DFT results

trigonal ScPd2AgGa2 (P-3m1, #164) | PBEsol | density of states within about 0.2 eV of the Fermi energy 0.424 states/eV per atom | Voigt–Reuss–Hill shear modulus 40.69 GPa | Young's modulus (Voigt–Reuss–Hill average) 110.3 GPa | elastic stiffness constant C11 228.5 GPa | elastic stiffness constant C12 116.6 GPa | elastic stiffness constant C13 89.15 GPa
tetragonal ZrTi2NbN4 (P4/mmm, #123) | rVV10+SOC | density of states within about 0.2 eV of the Fermi energy 0.425 states/eV per atom
Co3RuGeSi3 (R3) | optB86b-vdW | density of states within about 0.2 eV of the Fermi energy 0.583 states/eV per atom | spin polarization near the Fermi level -39.30 % | largest local spin magnetic moment μ_spin 0.282 μB
tetragonal Ba2Fe2OS2F2 (I4/mmm, #139) | r2SCAN | density of states within about 0.2 eV of the Fermi energy 0.256 states/eV per atom | spin polarization near the Fermi level -99.64 % | largest local spin magnetic moment μ_spin 3.463 μB
tetragonal MnRh2Al3 (P4/mmm, #123), (110) plane strained biaxially by +1% | HSE06 | density of states within about 0.2 eV of the Fermi energy 0.232 states/eV per atom | spin polarization near the Fermi level -34.46 % | largest local spin magnetic moment μ_spin 3.718 μB | elastic strain energy 2.417 meV per atom | mean in-plane stress σ_∥ (positive = tensile) 2.578 GPa
L10 VIr (P4/mmm), +1% biaxial strain in the (100) plane | revTPSS | density of states within about 0.2 eV of the Fermi energy 1.081 states/eV per atom | Fermi-surface average of v_F 4.508 10⁵ m/s | elastic strain energy 4.793 meV per atom | mean in-plane stress σ_∥ (positive = tensile) 5.946 GPa
IrRu3 (Pmmm) | r²SCAN+SOC | density of states within about 0.2 eV of the Fermi energy 0.927 states/eV per atom | Fermi-surface average of v_F 5.652 10⁵ m/s
orthorhombic Ti2Zn2Sn (Cmmm, #65), at the lattice parameters of Sc2Zn2Sn | HSE06 | density of states within about 0.2 eV of the Fermi energy 0.577 states/eV per atom
orthorhombic TiIr (Cmcm, #63) | AM05 | density of states within about 0.2 eV of the Fermi energy 0.872 states/eV per atom
tetragonal MoGaSb (I4mm, #107), at the lattice parameters of MoAlSb | LDA | density of states within about 0.2 eV of the Fermi energy 0.202 states/eV per atom | Fermi-surface average of v_F 3.429 10⁵ m/s
cubic MgRhCuGa (F-43m, #216), at the lattice parameters of MgRhPdGa | r2SCAN | density of states within about 0.2 eV of the Fermi energy 0.432 states/eV per atom | Fermi-surface average of v_F 7.468 10⁵ m/s | unscreened plasma energy averaged over polarisation directions 7.087 eV | direction-averaged ρλ 8.213 10⁻¹⁶ Ω m²
rhombohedral PdAu2Zn2 (R-3m, #166) | r²SCAN+D3(BJ) | density of states within about 0.2 eV of the Fermi energy 0.207 states/eV per atom
SrAg2Ga (R-3m), -1.6% uniaxial strain along [1-100] | HSE06 | density of states within about 0.2 eV of the Fermi energy 0.450 states/eV per atom | Fermi-surface average of v_F 7.409 10⁵ m/s | elastic strain energy 2.398 meV per atom | uniaxial stress σ (positive in tension) -1.944 GPa
hexagonal LaPd2Ga3 (P6/mmm, #191), at the lattice parameters of LaCu2Ga3 | PBEsol | density of states within about 0.2 eV of the Fermi energy 0.454 states/eV per atom | unscreened plasma energy averaged over polarisation directions 5.946 eV | ab-plane unscreened plasma frequency 6.194 eV | intraband plasma energy for polarisation parallel to the c axis 5.416 eV | direction-averaged ρλ 10.57 10⁻¹⁶ Ω m² | basal-plane resistivity scaling figure of merit (ρ_0λ) 9.612 10⁻¹⁶ Ω m²
Sc3As2S (P-3m1) | HSE06 | density of states within about 0.2 eV of the Fermi energy 0.245 states/eV per atom
triclinic AgAl5 (P1, #1), at the lattice parameters of MgAl5 | r2SCAN (remark: doubtful) | density of states within about 0.2 eV of the Fermi energy 0.382 states/eV per atom
rhombohedral Zr2Ti3Ir (R-3m, #166) | LDA | density of states within about 0.2 eV of the Fermi energy 1.123 states/eV per atom
Cr6ZnSi (P4/mmm) | PBEsol (remark: doubtful) | density of states within about 0.2 eV of the Fermi energy 0.883 states/eV per atom | spin polarization near the Fermi level -22.27 % | Voigt–Reuss–Hill shear modulus 78.24 GPa | Young's modulus (Voigt–Reuss–Hill average) 198.3 GPa | elastic stiffness constant C11 262.3 GPa | elastic stiffness constant C12 44.96 GPa
Sc3C2 (R-3m) | SCAN | density of states within about 0.2 eV of the Fermi energy 0.269 states/eV per atom
tetragonal Co2HfSi2 (I4/mmm, #139), (110) plane strained biaxially by -2% | HSE06 | density of states within about 0.2 eV of the Fermi energy 0.281 states/eV per atom | elastic strain energy 15.71 meV per atom | mean in-plane stress σ_∥ (positive = tensile) -10.00 GPa
hexagonal MnAu5 (P-62m, #189), +4.5% shear, axes [0001] and [1-100] | PBEsol | density of states within about 0.2 eV of the Fermi energy 0.434 states/eV per atom | spin polarization near the Fermi level -30.68 % | largest local spin magnetic moment μ_spin 4.074 μB | elastic strain energy 3.810 meV per atom | σ_shear 1.480 GPa
Mg2Rh4ZnSi (P4/mmm) | WC | density of states within about 0.2 eV of the Fermi energy 0.310 states/eV per atom
tetragonal Sc2P (P4/nmm, #129) | r2SCAN | density of states within about 0.2 eV of the Fermi energy 0.719 states/eV per atom | unscreened plasma energy averaged over polarisation directions 3.141 eV | ab-plane unscreened plasma frequency 3.723 eV | intraband plasma energy for polarisation parallel to the c axis 1.369 eV | direction-averaged ρλ 16.45 10⁻¹⁶ Ω m² | basal-plane resistivity scaling figure of merit (ρ_0λ) 11.74 10⁻¹⁶ Ω m²
tetragonal AgAuIn4 (P4/mmm, #123) | WC | density of states within about 0.2 eV of the Fermi energy 0.379 states/eV per atom
Sc2SbSe (R-3m) | PBEsol | density of states within about 0.2 eV of the Fermi energy 0.480 states/eV per atom | Fermi-surface average of v_F 4.854 10⁵ m/s
La2RhPd (Amm2) | r²SCAN+D3(BJ) | density of states within about 0.2 eV of the Fermi energy 0.563 states/eV per atom | Fermi-surface average of v_F 5.348 10⁵ m/s
HfTiSe2Te2 (P2/m), +2% uniaxial strain along [010] | LDA (VWN) | density of states within about 0.2 eV of the Fermi energy 0.329 states/eV per atom
ScTi2Ga4 (I4/mmm) | LDA (VWN) (remark: doubtful: the average over energy may be far from the value at the Fermi level itself, and can even change the other way) | density of states within about 0.2 eV of the Fermi energy 0.808 states/eV per atom
trigonal HfMo2C3 (P-3m1, #164) | r2SCAN | density of states within about 0.2 eV of the Fermi energy 0.508 states/eV per atom | unscreened plasma energy averaged over polarisation directions 4.779 eV | ab-plane unscreened plasma frequency 5.031 eV | intraband plasma energy for polarisation parallel to the c axis 4.231 eV | direction-averaged ρλ 9.682 10⁻¹⁶ Ω m² | basal-plane resistivity scaling figure of merit (ρ_0λ) 8.937 10⁻¹⁶ Ω m²
tetragonal ZrVAl2 (P4/mmm, #123), at the lattice parameters of TiVAl2 | r²SCAN+SOC | density of states within about 0.2 eV of the Fermi energy 0.534 states/eV per atom | Fermi-surface average of v_F 4.528 10⁵ m/s
Ba2GaO4 (I4/mmm) | LDA | density of states within about 0.2 eV of the Fermi energy 1.165 states/eV per atom
tetragonal Sn8PbSi (I-4, #82), at the lattice parameters of Sn8GeSi | MS-B86bl | density of states within about 0.2 eV of the Fermi energy 0.033 states/eV per atom